Within r²SCAN+U, monoclinic KCr<sub>3</sub>O<sub>8</sub> [C2/m] is found to have a shear modulus G of 22 GPa and a modulus of elasticity of 54 GPa.

triclinic Zn<sub>3</sub>InGaN<sub>4</sub> [P1] was studied in r2SCAN, where its volume equals 13.2 Å^3/atom.